Computed values

compound & space group & system & method & remark & net magnetization [μB per atom] \\
\hline
FeCo2PtN & P4/mmm & - & GGA-PBEsol & - & 1.18 \\
TiMoCu4Ag2 & P-4m2, tetragonal & - & r²SCAN & - & 0.63 \\
Mn2V2Se3S3 & Pm, monoclinic & - & GGA-PBEsol & - & 0.56 \\
LaVNO & P4/mmm, tetragonal & - & TPSS & - & 0.00 \\
MoMnGe & P-62m & - & WC & - & 0.50 \\
Cr2Te2BrI & Pmm2, orthorhombic & ferromagnetic (110) sheets with alternating magnetization & MS0 & - & 0.00 \\
Y2MnZrS6 & R3, rhombohedral & up-up-down magnetic order & GGA-PBEsol & - & 0.17 \\
TiAlO3 & Pnma & +3% uniaxial strain along [010] & GGA-PBEsol & - & 0.20 \\
MnCr2O8 & P-3 & spins parallel & r²SCAN+rVV10 & - & 0.27 \\
URh2Ge2 & P4/nmm, tetragonal & - & DFT-LDA & not the ground state & 0.30 \\
Cu2MnSiS3Se & Cm & - & optPBE-vdW & - & 0.62 \\
Zn4MnSe4Te & I-4, tetragonal & at the lattice parameters of Cd4MnSe4Te & r²SCANh & - & 0.50 \\